Calculated properties

formula, system, functional, remark, result
amorphous SiO2 with 4.1 OH per nm², "reaction [C4H9O3P]H* + Hf(NEtMe)4 → [C4H9O3P]Hf(NEtMe)3* + HNEtMe (Hf(NEtMe)4 = tetrakis(ethylmethylamido)hafnium) at a full inhibitor layer of butylphosphonic acid (bound by BuPO3H2 + OH* → PC4H10O3* + H2O; 3.4 per nm²), 1.45 nm² cell", r2SCAN+rVV10, not checked against measurements; a chelated product may be lower; one patch of a glass that a learned potential made; the slab has a lower form, "reaction energy before product desorption, relative to the separated reactants -2.05 eV; ΔE, separated reactants → separated products -1.63 eV"
*CH2C(CH)O + *O → *CH2C(C)O + *OH on Ru(10-11), -, RPBE//rev-vdW-DF2, not checked against measurements, reaction energy at infinite separation of the adsorbed species 0.22 eV
the reaction SiO* → O* + Si* on Mo(110) precovered with 10.7 O per nm², 1.12 nm² cell, r2SCAN+rVV10//rev-vdW-DF2, not checked against measurements; the layer has a lower arrangement that the search missed, reaction energy at infinite separation of the adsorbed species -0.41 eV
reaction Rh(acac)3* + H* → Rh(acac)2* + Hacac* on Rh(111), "Hacac: acetylacetone (enol), acac: acetylacetonate", optB88-vdW//rev-vdW-DF2, this method puts whole depositions too far uphill, reaction energy at infinite separation of the adsorbed species -1.02 eV
the reaction SiClOCH(CH2N(CH3)2)(CH3)* → SiOCH(CH2N(CH3)2)(CH3)* + Cl* on Si-terminated NiSi2(111), -, rev-vdW-DF2, not checked against measurements, reaction energy at infinite separation of the adsorbed species -0.18 eV